Calculations on an O atom (bonded to H and C; donating an H bond to F) of intact adsorbed EtCOOH on fluorinated monoclinic HfO2(-111), with 18.3 F per nm² (coverage 0.76 per nm²) with HSE06 ΔSCF on r2SCAN+rVV10 geometries (remark: not checked against measurements; the surface is metastable, as it has a lower form; a bond of the surface opens) yield a core-level O 1s binding-energy shift (relative to O bonded to H and C in gaseous EtCOOH) of 0.46 eV.